| Formula | Space group | System | Functional | Remark | Result |
|---|---|---|---|---|---|
| AlP (aluminium phosphide) | F-43m, No. 216 | under uniaxial tension along [100], all other stress components relaxed | HSE06 on r²SCAN geometries | the same calculation in r2SCAN missed its lab check; a rough estimate, from a coarse k-mesh; in r2SCAN an instability sets in before the peak | theoretical tensile strength (estimated at the strain of the r2SCAN stress peak) 34.5 GPa |
| clean α-Al2O3(0001) surface | - | C atom (bonded to 3 H and N; C-N 1.49 Å; one of 2 alike) of intact adsorbed Ta(NMe2)5, adsorbate coverage of 0.73 per nm² | HSE06 ΔSCF on r²SCAN+rVV10 geometries | not checked against measurements; partly dissociated, with a bond stretched by over 18%; at best metastable, as a reacted form is lower | carbon 1s core-level binding-energy shift relative to C bonded to 3 H and N in gaseous Ta[N(CH3)2]5 -0.29 eV |
| InGaZnO4 in the amorphous phase | - | Ga atom (bonded to 4 O; 3.57 Å from the defect) at an O vacancy holding one H (charge -1; as H on metal; the missing O was bonded to 3 In; nearest metals In at 1.7 Å, In at 1.8 Å, In at 2.2 Å, Zn at 3.1 Å and In at 3.2 Å) | LAK on r²SCAN geometries | such values missed their lab check; a learned potential made the glass; it may ionize in a larger cell; metals trap two of the electrons, and in HSE06 such forms are almost never as stable as charge +1 | nuclear quadrupole coupling constant C_Q of ⁷¹Ga -16.2 MHz |
| gaseous Fe(PF3)2 | - | name: bis(trifluorophosphine)iron | binary-encounter-Bethe (BEB) theory on G0W0 levels//ωB97X-D3(BJ) | not checked against measurements | 8 eV total electron ionisation (EI) cross-section 0.0679 Å²; 10 eV total electron ionisation (EI) cross-section 0.515 Å²; 12 eV total electron ionisation (EI) cross-section 1.05 Å²; 15 eV total electron ionisation (EI) cross-section 1.93 Å²; 20 eV total electron ionisation (EI) cross-section 4.26 Å²; 30 eV total electron ionisation (EI) cross-section 9.10 Å² |
| polar orthorhombic (Pca21) ZrO2 with Zn on 3.12% of the cation sites and compensating vacancies on 1.56% of the O sites | - | (001) film at +2% biaxial strain, one quasi-random Zr31ZnO63 cell, single domain, axis 1 the long one and 3 along the polarization as counted from fluorite | LDA | not checked against measurements | elastic stiffness constant C44 75 GPa; elastic stiffness constant C55 71 GPa; elastic stiffness constant C66 99 GPa |
| a Ge dangling bond (backed by two Si and one Ge) with added OH near the interface of SiO2 on relaxed Si0.5Ge0.5(001) | - | 0.9 Å into the Si0.5Ge0.5 from interface 1 | HSE06 | one site in one model; the site was built around H, so may be tight; a lower structure may be missing; the passivant also bonds to other atoms; its rebonding leaves an atom further out short of a bond; not checked against measurements | Eb (positive if bound) relative to an isolated OH radical at fixed charge +1 3.72 eV |
| baddeleyite-type hafnia | - | Y_Hf–v_O complex, O site (3 × Hf, 2.04–2.14 Å), q = +1 | r²SCAN | such values missed their lab check, which had only other elements; the frozen core may make Hf's shifts 10 to 20% too large | ΔEB(Hf 4f) w.r.t. perfect bulk (initial-state approx., 1 atom, 2.8 Å from defect center) 0.20 eV; ΔEB(Hf 4f) w.r.t. perfect bulk (initial-state approx., 1 atom, 3.2 Å from defect center) 0.40 eV; ΔEB(Hf 4f) w.r.t. perfect bulk (initial-state approx., 1 atom, 4.4 Å from defect center) 0.07 eV; ΔEB(Hf 4f) w.r.t. perfect bulk (initial-state approx., 1 atom, 5.2 Å from defect center) 0.44 eV |
| galena (PbS) | Fm-3m | Cu on Pb's site | DD-RSH-CAM + a hydrogenic model with r²SCAN's band mass | spin-orbit coupling matters here, and is left out; less sure for a partly filled d or f shell; this method missed its lab check | (0/-) charge transition level above the VBM 0.00 eV; (0/-) charge transition level below the CBM 0.59 eV |